Computed values

compound; space group; functional; result
rhombohedral SbAs; R-3m, No. 166; r2SCAN+rVV10; "shear modulus 30 GPa; Young's modulus 74 GPa"
cubic Ti3CoN; Pm-3m, No. 221; r2SCAN; "largest atomic moment 1.79 μB; magnetisation 0.00 T; size of the spin polarisation at Fermi level 0.00 %; lead of parallel spins over the best other order -17 meV per magnetic atom"
tetragonal HfCuGeAs; P4/nmm, No. 129; r2SCAN; "density 9.89 g/cm³; cohesive energy 4.81 eV/atom; states at Fermi level 0.127 per eV per atom"
LiScSi; F-43m; r2SCAN; "shear modulus 32 GPa; Young's modulus 82 GPa"